DFT results

Calculations on lead gold chloride (PbAu2Cl8) in I422, no. 97 with a model fitted to full electron-phonon transport (PBEsol, on bands fitted to HSE06's, with spin-orbit coupling) yield an optimised power factor S²σ for hole doping (directional mean, model calibrated on full matrix elements) of 3.1 μW/(cm K²).